Calculated properties

Compound	Space group	System	Functional	Result
SrYCuSe3	Cmcm	-	DFT-HSE06	calculated widest DOS gap near the Fermi level EF 1.946 eV; calculated HOMO-LUMO energy gap ΔEHL 1.946 eV
trirutile ZnTa2O6 (100)	-	9.5 Å film	DFT-HSE06	electron affinity χ 3.86 eV